Computed values

- ordered Mg0.5Hg0.5Se [No. 122], (110) facet, 6.4 Å slab: HSE06 theoretical min. direct gap 2.425 eV
- NaCuZrTe3 [No. 62], (001) facet, 5.4 Å slab: HISS theoretical min. direct gap 1.526 eV
- TaS2H [R3m], sheet, 4 layers: HSE12 theoretical min. direct gap 3.255 eV
- TlAlPo2 [No. 140], (100) facet, 8.6 Å slab: sX-LDA theoretical min. direct gap 0.905 eV
- Cu2HgGeSe2Te2 [No. 42]: HSE06 (remark: doubtful) theoretical min. direct gap 0.311 eV
- AsSBr [No. 11], nanosheet, number of layers: 1: HSE06+D3 theoretical min. direct gap 2.399 eV
- NbFe2In [No. 225]: HISS (remark: doubtful: a missing or small moment may come from starting with too little spin, or none) theoretical min. direct gap 2.316 eV
- Al3PAs2 [No. 36], (110) facet, 11.9 Å slab: TASK theoretical min. direct gap 2.646 eV
- CdBr2 [No. 186], nanosheet, number of layers: 1: HSE12s theoretical min. direct gap 4.671 eV [experimental value: bulk CdBr2 (R-3m): band gap 4.5 eV]
- ordered Mg0.5Hg0.5S [No. 8], (010) facet, 7.6 Å slab: HSE06 theoretical min. direct gap 2.618 eV
- MgPbSnS3 [P3m1], (11-20) surface, 4.0 Å film: HSE06 theoretical min. direct gap 3.143 eV
- InGa2P2Sb [No. 44], (010) facet, 8.2 Å slab: HSE06 theoretical min. direct gap 1.047 eV
- FrAlPo2 [No. 15], (100) facet, 11.2 Å slab: r2SCAN theoretical min. direct gap 1.735 eV
- MgSnSi2O6 [No. 146], nanosheet, number of layers: 1: r2SCAN-L theoretical min. direct gap 4.178 eV
- SrH4N2 [I41/amd], (110) surface, 7.7 Å film: HSE06 theoretical min. direct gap 3.756 eV
- SrAu2SnS4 [No. 23], (010) facet, 15.2 Å slab: HSE06 theoretical min. direct gap 2.136 eV
- K2Li2SnTe4, (110) film, about 9 Å thick (on the ordered crystal's own axes), with Se for the outermost Te: N12-SX theoretical min. direct gap 2.311 eV
- BiGaO3 [Pmc21]: HISS theoretical min. direct gap 4.495 eV, hole effective mass (harmonic mean over directions) 0.912 m_e
- ScBiO3 [No. 14], (010) facet, 11.1 Å slab: HSEsol+SOC theoretical min. direct gap 3.041 eV
- KCO2H [No. 63], (010) facet, 10.2 Å slab: BLYP theoretical min. direct gap 4.086 eV
- ZnHfN2 [No. 166], (11-20) facet, 6.6 Å slab: PBEsol theoretical min. direct gap 1.630 eV
- alpha-Mg2C3: HSE12s theoretical min. direct gap 3.514 eV
- ThNAt [P4/nmm]: HSE06+D3(BJ) theoretical min. direct gap 3.551 eV, hole effective mass (harmonic mean over directions) 0.404 m_e
- NaHgPS4 [No. 82], (100) facet, 12.7 Å slab: HSE06 (remark: doubtful: the cells may differ in a second way, such as a distortion that only some of them made, so their differences needn't come from the stated change) theoretical min. direct gap 3.375 eV